Relaxed structures from a DFT study of the aqueous oxidation of the In-P bond of In(OH)2(H2O)-PH2 (a cluster model of InP) by H2O2; no further explicit waters, multistep oxidation

They can include metastable forms and fragments. Learned potentials proposed many of the starting structures.

The reactants' complex (8 H, 1 In, 5 O and 1 P atoms, singlet), relaxed in B3LYP-D4 in a continuum of water:
15
pbc="F F F"
O 0.415 -1.59 0.789
In -0.819 0.057 0.389
O 0.677 1.391 0.983
O -0.047 0.258 -1.776
P -3.305 0.236 0.391
O 2.316 -0.744 -0.81
O 2.871 0.299 0.027
H -0.029 -2.429 0.597
H 0.466 2.299 0.719
H 0.888 -0.062 -1.701
H -0.482 -0.33 -2.416
H -3.419 -0.463 1.625
H -3.277 1.519 1.005
H 1.696 -1.239 -0.179
H 2.051 0.798 0.356

The products' complex (8 H, 1 In, 5 O and 1 P atoms, singlet), relaxed in B3LYP-D4 in a continuum of water:
15
pbc="F F F"
O 0.911 1.716 1.276
In -0.262 0.178 0.547
O 0.585 -1.565 -0.188
O -2.319 0.375 0.589
P 0.747 0.33 -2.681
O -0.356 -0.789 2.703
O -0.039 0.979 -1.554
H 0.994 1.632 2.237
H 0.919 -2.11 0.54
H -2.622 0.704 -0.271
H 2.09 0.07 -2.37
H 0.22 -0.897 -3.114
H 0.778 1.145 -3.822
H -0.722 -0.19 3.375
H -0.923 -1.578 2.733

An intermediate (8 H, 1 In, 5 O and 1 P atoms, singlet), relaxed in B3LYP-D4 in a continuum of water:
15
pbc="F F F"
O 0.931 0.448 1.294
In 0.098 -1.042 0.097
O -2.008 -0.211 0.39
O 0.84 2.594 -0.27
P 0.256 -3.519 0.342
O -0.073 -0.063 -1.797
O -0.937 1.109 -1.661
H 1.785 0.166 1.657
H -2.141 0.256 1.232
H 0.458 3.329 0.233
H 0.944 1.845 0.388
H 0.494 -3.709 -1.047
H 1.637 -3.467 0.677
H -0.332 1.773 -1.226
H -1.953 0.49 -0.31

An intermediate (8 H, 1 In, 5 O and 1 P atoms, singlet), relaxed in B3LYP-D4 in a continuum of water:
15
pbc="F F F"
O 1.368 -2.388 -1.009
In -0.105 -0.958 -0.806
O -1.898 -1.806 -1.372
O -0.111 1.432 2.314
P 0.301 1.509 -1.308
O 0.256 2.462 -0.117
O -0.392 -1.006 1.415
H 2.237 -1.958 -1.047
H -1.772 -2.759 -1.5
H 0.065 1.877 1.439
H -1.271 -1.336 1.665
H -0.61 1.888 -2.321
H 1.527 1.593 -2.007
H 0.705 1.537 2.827
H -0.301 -0.085 1.828

An intermediate (8 H, 1 In, 5 O and 1 P atoms, singlet), relaxed in B3LYP-D4 in a continuum of water:
15
pbc="F F F"
O -1.993 1.198 1.63
In -0.523 1.18 0.188
O 0.089 3.146 0.165
O 1.174 0.267 1.343
P -0.596 -0.303 -1.884
O 1.428 -2.192 0.475
O 0.011 -1.695 -1.734
H -2.49 0.367 1.605
H 0.683 3.297 -0.586
H 1.295 -0.707 1.098
H 1.033 0.298 2.304
H -0.006 0.423 -2.944
H -1.942 -0.356 -2.313
H 0.947 -2.843 1.009
H 0.889 -2.081 -0.356

An intermediate (8 H, 1 In, 5 O and 1 P atoms, singlet), relaxed in B3LYP-D4 in a continuum of water:
15
pbc="F F F"
O 2.366 1.215 -0.796
In 0.573 0.334 -0.312
O 0.912 -1.676 0.084
O -0.317 1.117 1.4
P -1.191 0.521 -2.223
O -0.833 -1.09 2.743
O 0.454 -1.752 2.679
H 2.223 2.156 -0.984
H 0.322 -2.234 -0.446
H -0.644 -0.195 2.316
H 0.288 1.742 1.829
H -0.668 0.403 -3.521
H -1.901 1.732 -2.264
H -2.204 -0.453 -2.189
H 0.619 -1.821 1.686

An intermediate (8 H, 1 In, 5 O and 1 P atoms, singlet), relaxed in B3LYP-D4 in a continuum of water:
15
pbc="F F F"
O -1.779 1.852 0.195
In -0.284 -0.021 0.344
O 1.64 -1.409 0.038
O 0.706 0.985 1.871
P -2.133 -1.713 0.505
O 1.798 0.565 -1.76
O 0.408 0.904 -1.477
H -2.396 1.902 0.943
H 1.387 -2.271 -0.332
H 1.444 0.442 2.186
H 2.004 -0.889 -0.719
H -2.5 -1.552 -0.86
H -1.268 -2.812 0.245
H 2.29 1.31 -1.371
H -1.317 2.707 0.19

An intermediate (8 H, 1 In, 5 O and 1 P atoms, singlet), relaxed in B3LYP-D4 in a continuum of water:
15
pbc="F F F"
O 1.473 1.374 1.259
In 0.108 0.015 0.501
O -1.278 -0.858 1.763
O 1.608 -1.652 1.112
P -1.467 1.757 -0.896
O 0.342 -0.829 -1.454
O 1.107 -2.07 -1.47
H 1.128 2.274 1.155
H -2.127 -0.397 1.681
H 1.711 -2.078 0.226
H 2.482 -1.296 1.341
H -2.636 1.243 -1.49
H -1.99 2.851 -0.18
H -0.876 2.416 -1.991
H 0.415 -2.75 -1.556

An intermediate (8 H, 1 In, 5 O and 1 P atoms, singlet), relaxed in B3LYP-D4 in a continuum of water:
15
pbc="F F F"
O -0.727 2.207 0.134
In -0.394 -0.198 -0.188
O -2.074 -0.727 0.893
O -0.757 -0.061 -2.22
P 1.775 0.442 0.977
O 1.767 1.946 1.262
O 0.199 -2.475 -0.485
H -1.443 2.375 0.768
H -2.803 -0.888 0.274
H 0.11 2.418 0.618
H -0.897 0.869 -2.454
H 2.897 0.042 0.214
H 1.975 -0.329 2.147
H -0.54 -3.017 -0.808
H 0.912 -2.605 -1.132

An intermediate (8 H, 1 In, 5 O and 1 P atoms, singlet), relaxed in B3LYP-D4 in a continuum of water:
15
pbc="F F F"
O 2.188 0.594 -0.687
In 0.455 -0.416 -0.184
O -0.589 0.121 1.594
O -0.09 -2.228 -1.012
P -1.471 1.265 -1.137
O -2.155 1.643 0.281
O 1.928 -1.727 1.096
H 1.956 1.362 -1.231
H 0.011 0.57 2.21
H -0.867 -2.097 -1.576
H -1.617 1.115 0.988
H -2.539 0.85 -1.961
H -1.175 2.503 -1.747
H 1.472 -2.356 1.68
H 2.492 -1.198 1.685
